Formula, Case, Theory, Remark, Ligand uptake energy (negative = exothermic) [eV]
fluorinated α-Al2O3 (0001) surface with an F coverage of 15.3 nm⁻², "reaction Al(OH)2* + F* + H2O(g) → Al(OH)3* + HF(g) at a top Al atom (originally bonded to 3 O and 3 F), 1.37 nm² cell", HSE06-D3(BJ)//r2SCAN+rVV10, not checked against measurements, 0.26
MgF2(110) surface, "reaction Mg* + F* + CH3OH(g) → Mg(OCH3)* + HF(g) at a top Mg atom (originally bonded to 5 F), 1.58 nm² cell", HSE06-D3(BJ)//r2SCAN+rVV10, not checked against measurements, 0.59
GaF3(01-12) surface at a six-coordinate site, "reaction Ga(CH3)2* + F* + Al(CH3)3(g) → Ga(CH3)3* + AlF(CH3)2(g) at a top Ga atom (originally bonded to 6 F), 2.01 nm² cell", RPBE//r2SCAN+rVV10, not checked against measurements; a state may be metastable, -0.24
adsorbate-free In2O3(111) (bixbyite), "reaction In* + HCOOH(g) → In(HCOO)* + H* (on O) at a top In atom (originally bonded to 5 O), 1.78 nm² cell", rev-vdW-DF2//r2SCAN+rVV10, not checked against measurements; a state may be metastable, -1.83
fivefold-coordinated site on the α-AlF3 (01-12) surface, "reaction Al(NMe2)* + F* + HNMe2(g) → Al(NMe2)2* + HF(g) at a top Al atom (originally bonded to 5 F), 1.92 nm² cell", HSE06-D3(BJ)//r2SCAN+rVV10, not checked against measurements; a state may be metastable, 1.59
amorphous SiO2 presenting 1.4 free OH per nm², "reaction Si* + Hhfac(g) → Si(hfac)* + H* (on O) at a top Si atom (originally bonded to 4 O), 1.45 nm² cell", rev-vdW-DF2//r2SCAN+rVV10, "not checked against measurements; a state may be metastable; one patch of a glass that a learned potential made; the site is in a strained three-membered ring; the surface is metastable, as it has a lower form", -1.13
CoCl2(10-14), "reaction Co* + DME(g) → Co(DME)* (DME = 1,2-dimethoxyethane) at a top Co atom (originally bonded to 5 Cl), 1.49 nm² cell", HSE06-D3(BJ)//r2SCAN+rVV10, not checked against measurements, -0.95
fluorinated w-ZnO(10-10) (11.9 F/nm²), "reaction Zn(CH3)* + F* + CH4(g) → Zn(CH3)2* + HF(g) at a top Zn atom (originally bonded to 4 F and 1 O), 1.34 nm² cell", r2SCAN+rVV10, "not checked against measurements; a state may be metastable; the surface is metastable, as it has a lower form", 1.95
clean (101) surface of anatase TiO2, "reaction Ti(HCOO)* + HCOOH(g) → Ti(HCOO)2* + H* (on O) at a top Ti atom (originally bonded to 5 O), 1.55 nm² cell", r2SCAN+rVV10, not checked against measurements; a state may be metastable, -1.03
MgCl2(10-14), "reaction Mg* + PEt3(g) → Mg(PEt3)* at a top Mg atom (originally bonded to 5 Cl), 1.56 nm² cell", r2SCAN+rVV10, not checked against measurements, -1.29
fluorinated m-HfO2(-111) with 18.3 F/nm², "reaction Hf* + F* + CH4(g) → Hf(CH3)* + HF(g) at a top Hf atom (originally bonded to already come out onto the surface, 6.3 Å from its site, and has 6 F), in a rebuilt form of the surface, 1.31 nm² cell", rev-vdW-DF2//r2SCAN+rVV10, "not checked against measurements; the surface has many rebuilt forms, and lower ones may exist; the surface is metastable, as it has a lower form", 2.33
fluorinated β-Ga2O3 (010) surface with an F coverage of 11.6 nm⁻², "reaction Ga* + F* + Hdmae(g) → Ga(dmae)* + HF(g) (dmae = 2-dimethylaminoethoxide) at a top Ga atom (originally bonded to 3 F and 2 O), 1.37 nm² cell", RPBE//r2SCAN+rVV10, "not checked against measurements; the surface is metastable, as it has a lower form", -0.43
bare (-111) surface of monoclinic ZrO2, "reaction Zr(OCH3)2* + CH3OH(g) → Zr(OCH3)3* + H* (on O) at a top Zr atom (originally bonded to 6 O), 1.33 nm² cell", HSE06-D3(BJ)//r2SCAN+rVV10, not checked against measurements; a state may be metastable, -1.08
amorphous AlOF, "reaction Al* + F* + Ga(NMe2)3(g) → Al(NMe2)* + GaF(NMe2)2(g) at a top Al atom (originally bonded to 4 F and 2 O), in a rebuilt form of the surface, 1.39 nm² cell", r2SCAN+rVV10, not checked against measurements; one site of one small amorphous model, 0.05
InF3(01-12) surface, "reaction In* + F* + HBr(g) → InBr* + HF(g) at a top In atom (originally bonded to 6 F), 1.17 nm² cell", r2SCAN+rVV10, not checked against measurements, -0.50
"(-111) crystal plane of beta-phase ZrF4, as a surface", "reaction Zr(C2H5)* + F* + C2H6(g) → Zr(C2H5)2* + HF(g) at a top Zr atom (originally bonded to 6 F), 1.80 nm² cell", r2SCAN+rVV10, not checked against measurements, 3.00
bare (-111) surface of monoclinic ZrO2, "reaction Zr* + Htfac(g) → Zr(tfac)* + H* (on O) (tfac = trifluoroacetylacetonate) at a top Zr atom (originally bonded to 6 O), 1.33 nm² cell", HSE06-D3(BJ)//r2SCAN+rVV10, not checked against measurements, -2.75
ZnF2(110) surface, "reaction Zn(CH3)* + F* + CH4(g) → Zn(CH3)2* + HF(g) at a top Zn atom (originally bonded to 5 F), 1.65 nm² cell", HSE06-D3(BJ)//r2SCAN+rVV10, not checked against measurements; a state may be metastable, 2.74
MnCl2(10-14) surface, "reaction Mn(hfac)* + Cl* + Hhfac(g) → Mn(hfac)2* + HCl(g) at a top Mn atom (originally bonded to 5 Cl), 1.58 nm² cell", rev-vdW-DF2//r2SCAN+rVV10, not checked against measurements, 0.05
NiCl2(10-14) surface, "reaction Ni(acac)* + Cl* + Hacac(g) → Ni(acac)2* + HCl(g) at a top Ni atom (originally bonded to 5 Cl), 1.44 nm² cell", rev-vdW-DF2//r2SCAN+rVV10, not checked against measurements; its electronic state is in doubt, 0.41
bare CoO(100), "reaction Co* + Hhfac(g) → Co(hfac)* + H* (on O) at a top Co atom (originally bonded to 5 O), 1.42 nm² cell", HSE06-D3(BJ)//r2SCAN+rVV10, not checked against measurements, -1.76
CuI(110) surface, "reaction Cu* + CO(g) → Cu(CO)* at a top Cu atom (originally bonded to 3 I), 1.52 nm² cell", RPBE//r2SCAN+rVV10, not checked against measurements, -0.58
HfF4(100) surface, "reaction HfCl3* + F* + HCl(g) → HfCl4* + HF(g) at a top Hf atom (originally bonded to 6 F), 1.52 nm² cell", RPBE//r2SCAN+rVV10, not checked against measurements; a state may be metastable, 0.92
Rh(111) (one adatom), "reaction Rh(HCOO)* + HCOOH(g) → Rh(HCOO)2* + 0.5 H2(g) at the added Rh atom (originally bonded to 3 Rh), 1.55 nm² cell", r2SCAN+rVV10, not checked against measurements; its electronic state is in doubt; r2SCAN+rVV10's magnetism here may be an artefact, -1.04